Simulation summary

Calculations on the gas-phase reaction RuH2(PF3)4 → Ru(PF3)4 + H2 with a collision-limit estimate on ωB97M(2)//PBE0-D3(BJ) with Lindemann falloff (remark: not checked against measurements) yield a log10 of the upper-bound rate coefficient in s⁻¹ (300 °C, 100 Pa N2 buffer gas) of 1.5.
Calculations on the gas-phase reaction AlI → Al + I with a collision-limit estimate on PBE0-D3(BJ) with Lindemann falloff (remark: not checked against measurements) yield a log10 of the upper-bound rate coefficient in s⁻¹ (300 °C, 100 Pa N2 buffer gas) of -25.1.
With a collision-limit estimate on ωB97M-V//PBE0-D3(BJ) with Lindemann falloff, we obtain for the gas-phase reaction CH2F2 → CH2F + F (remark: not checked against measurements) a log10 of the upper-bound rate coefficient in s⁻¹ (300 °C, 100 Pa N2 buffer gas) of -30.9.
With a collision-limit estimate on PBE0-D3(BJ) with Lindemann falloff, we obtain for the gas-phase reaction Al(C2H5)F2 → Al(CH2)F2 + CH3 (remark: not checked against measurements) a log10 of the upper-bound rate coefficient in s⁻¹ (300 °C, 100 Pa N2 buffer gas) of -12.8.